We ran PBE+D3 on GeSSe (P3m1) and found that its E_form is -0.2 eV per atom. We ran PET-OMAD-S (machine-learned potential) on Cd3MgTe2Se2 (Pm) and found that its E_form is -0.6 eV per atom. When Hf2Ta3C5 (C2/m) is calculated with DFT (r2SCAN), the E_form is -0.9 eV per atom. We ran PBE+D3 on Hg4ZnS5 (I-4m2) and found that its E_form is -0.4 eV per atom. When MgCdAlGa3O8 (R3m) is calculated with DFT (PBEsol), the E_form is -2.2 eV per atom. When Nb2CaPbO6 (P4/mmm) is calculated with optB86b-vdW (remark: doubtful: it includes the strain energy of another functional's geometry), the E_form is -2.5 eV per atom. We ran r2SCAN+rVV10 on PtFeGeSi (P21) (remark: doubtful: it includes the strain energy of another functional's geometry) and found that its E_form is -0.1 eV per atom. We ran SevenNet-l3i5 (machine-learned potential) on HfZrBa2O6 (Fm-3m) and found that its E_form is -3.3 eV per atom.